Computed values

Within PBEsol ΔSCF on r²SCAN+rVV10 geometries, a C atom (in C2H6N; bonded to 3 H and N; one of 2 alike) of the adsorbed product of the step Zr(NMe2)4 → Zr(NMe2)3* + NMe2* on bare monoclinic-phase HfO₂ (-111) substrate (coverage 0.76 per nm²) (remark: not checked against measurements; the product may have lower forms) is found to have a core-level C 1s binding-energy shift (relative to C bonded to 3 H and N in gaseous Zr(NMe2)4, a mean over 8 such atoms) of -0.95 eV.
A C atom (in a molecule with no bond to the surface; bonded to 3 H and C; one of 2 alike) of intact adsorbed Ru(EtCp)2 on hydroxylated α-Al₂O₃ (0001) facet with bridge-bonded OH at a surface concentration of 15.3/nm² (coverage 0.73 per nm²) was studied in HSE06 ΔSCF on r²SCAN+rVV10 geometries (remark: not checked against measurements), where its core-level C 1s binding-energy shift (relative to C bonded to 3 H and C in gaseous Ru(EtCp)2) equals -0.97 eV.
Within HSE06 ΔSCF on r²SCAN+rVV10 geometries, a C atom (in a molecule with no bond to the surface; bonded to 3 H and C; one of 8 alike) of intact adsorbed Hf(NEt2)4 on (101) face of alpha-cristobalite SiO₂ with 2.4 O-bound trimethylsilyl groups and 2.4 OH groups per square nanometre (coverage 0.61 per nm²) (remark: not checked against measurements; one of several forms of this termination) is found to have a core-level C 1s binding-energy shift (relative to C bonded to 3 H and C in gaseous Hf(NEt2)4) of -0.61 eV.
A C atom (bonded to 3 H and Si; one of 3 alike) of intact adsorbed SiMe3Cl on bare Cu2O(111) (coverage 0.81 per nm²) was studied in PBEsol ΔSCF on r²SCAN+rVV10 geometries (remark: not checked against measurements; another termination may be more stable; the surface is metastable, as it has a lower form; includes a rearrangement of the slab; at best metastable, as a reacted form is lower), where its core-level C 1s binding-energy shift (relative to C bonded to 3 H and Si in gaseous SiMe3Cl) equals -0.42 eV.
Within HSE06 ΔSCF on r²SCAN+rVV10 geometries, a C atom (bonded to H and 2 C; one of 4 alike) of intact adsorbed ZrCp(NMe2)3 on β-Si₃N₄ (0001) surface without adsorbates (coverage 0.67 per nm²) (remark: not checked against measurements; the surface is metastable, as it has a lower form; partly dissociated, with a bond stretched by over 18%) is found to have a core-level C 1s binding-energy shift (relative to C bonded to H, 2 C and Zr in gaseous ZrCp(NMe2)3) of -0.85 eV.
A C atom (in CH3Al; bonded to 3 H and Al) of reacted AlMe3 (split into CH3Al (on Ga and N) and 2 × CH3 (on Ga)) on bare GaN(10-10) (coverage 1.01 per nm²) was studied in r²SCAN ΔSCF on r²SCAN+rVV10 geometries (remark: not checked against measurements; other products may be lower), where its core-level C 1s binding-energy shift (relative to C bonded to 3 H and Al in gaseous AlMe3) equals -0.25 eV, its initial-state part of the C 1s shift (relative to C bonded to 3 H and Al in gaseous AlMe3) equals 1.08 eV and its final-state (screening) part of the C 1s shift (relative to C bonded to 3 H and Al in gaseous AlMe3) equals -1.33 eV.
A C atom (bonded to 2 H, N and C; one of 2 alike) of gaseous diethylamine (HNEt2) (isolated molecule) was studied in CCSD(T) with a fixed core hole on r²SCAN+rVV10 geometries, where its core-level C 1s binding-energy shift (relative to C bonded to 4 H in gaseous CH4) equals 0.40 eV.
Within RPBE ΔSCF on r²SCAN+rVV10 geometries, a C atom (in C3CoNO4; bonded to O and Co) of reacted Co(CO)3(NO) (split into C2CoNO3 (on Ir) and CO (on Ir and O)) on Ir(111)-(2×2)-O (θ = 1/4, fcc sites) (coverage 0.98 per nm²) (remark: not checked against measurements; other products may be lower) is found to have a core-level C 1s binding-energy shift (relative to C bonded to O and Co in gaseous Co(CO)3(NO), after adding the adsorbate-free surface's work function) of -2.15 eV.
Within RPBE ΔSCF on r²SCAN+rVV10 geometries, a C atom (bonded to 3 H and N; one of 8 alike) of intact adsorbed Hf(NMe2)4 on clean NiAl(110) slab (coverage 1.08 per nm²) (remark: not checked against measurements) is found to have a core-level C 1s binding-energy shift (relative to C bonded to 3 H and N in gaseous Hf(NMe2)4, a mean over 8 such atoms, after adding the adsorbate-free surface's work function) of -0.88 eV.
Within r²SCAN ΔSCF, the (Al_Si–Ti_Si) defect complex in 4H-carborundum [P6₃mc] (4H polytype, charge -1, on the Si site with 4 C at 1.89 to 1.90 Å and the Si site with 4 C at 1.88 to 1.89 Å, atom: C with 2 Si at 1.84 Å, 1 Ti at 1.97 Å and 1 Al at 1.98 Å, 2.0 Å from the defect) (remark: such values missed their lab check) is found to have a core-level C 1s binding-energy shift (relative to the same site in the perfect crystal) of -1.38 eV, a core-level C 1s binding-energy shift (relative to the mean over C's sites in the perfect crystal) of -1.35 eV, an initial-state part of the C 1s shift (relative to the same site in the perfect crystal) of -1.20 eV and a final-state (screening) part of the C 1s shift (relative to the same site in the perfect crystal) of -0.18 eV.
A C atom (in C3H9Si; bonded to 3 H and Si; C-Si 1.88 Å) of reacted SiMe3Cl (split into C3H9Si (on O) and Cl (on Ti)) on clean (110) face of TiO₂ in the rutile structure (coverage 0.87 per nm²) was studied in HSE06 ΔSCF on r²SCAN+rVV10 geometries (remark: not checked against measurements; other products may be lower), where its core-level C 1s binding-energy shift (relative to C bonded to 3 H and Si in gaseous SiMe3Cl) equals -0.56 eV.
Within PBEsol ΔSCF on r²SCAN+rVV10 geometries, a C atom (in C5H5Mg; bonded to H, 2 C and Mg; one of 5 alike) of the adsorbed product of the step O-H* + MgCp2 → O-Mg(C5H5)* + CpH on hydroxylated β-Ga2O3(010), with 5.8 terminal OH and 5.8 bridging OH per nm² (coverage 0.73 per nm²) (remark: not checked against measurements; the product may have lower forms) is found to have a core-level C 1s binding-energy shift (relative to C bonded to H, 2 C and Mg in gaseous MgCp2) of -1.20 eV.
Within HSE06 ΔSCF on r²SCAN+rVV10 geometries, a C atom (bonded to 3 H and Pt; one of 3 alike) of intact adsorbed Pt(MeCp)Me3 on ZrO₂(-111) (monoclinic, hydroxylated, bridging OH at 4.5 nm⁻²) (coverage 0.75 per nm²) (remark: not checked against measurements) is found to have a core-level C 1s binding-energy shift (relative to C bonded to 3 H and Pt in gaseous Pt(MeCp)Me3) of -0.57 eV.
Within r²SCAN ΔSCF on r²SCAN+rVV10 geometries, a C atom (in CH3; bonded to 3 H, and to 3 Ta of the surface) of the adsorbed product of the step GaMe3 → GaMe2* + Me* on bare Ta(110) (coverage 0.81 per nm²) (remark: not checked against measurements; the product may have lower forms) is found to have a core-level C 1s binding-energy shift (relative to C bonded to 3 H and Ga in gaseous GaMe3, after adding the adsorbate-free surface's work function) of -0.47 eV, an initial-state part of the C 1s shift (relative to C bonded to 3 H and Ga in gaseous GaMe3, after adding the adsorbate-free surface's work function) of 2.52 eV and a final-state (screening) part of the C 1s shift (relative to C bonded to 3 H and Ga in gaseous GaMe3, after adding the adsorbate-free surface's work function) of -2.99 eV.
Within RPBE ΔSCF on r²SCAN+rVV10 geometries, a C atom (bonded to 2 H, C and Si) of intact adsorbed (3-aminopropyl)triethoxysilane on H_fcc/Ru(0001) at θ_H = 1 (coverage 0.63 per nm²) (remark: not checked against measurements; at best metastable, as a reacted form is lower; the hole is probably overscreened in this small cell) is found to have a core-level C 1s binding-energy shift (relative to C bonded to 2 H, C and Si in gaseous APTES, after adding the adsorbate-free surface's work function) of 0.06 eV.
Within r²SCAN ΔSCF on r²SCAN+rVV10 geometries, a C atom (bonded to 3 H and S) of intact adsorbed MeSH on bare Ge(100) in the p(2×2) buckled-dimer reconstruction (coverage 0.78 per nm²) (remark: not checked against measurements; less sure, as electrons probably drifted into a level that the hole pulls down) is found to have a core-level C 1s binding-energy shift (relative to C bonded to 3 H and S in gaseous MeSH) of -1.07 eV and a final-state (screening) part of the C 1s shift (relative to C bonded to 3 H and S in gaseous MeSH) of -2.35 eV.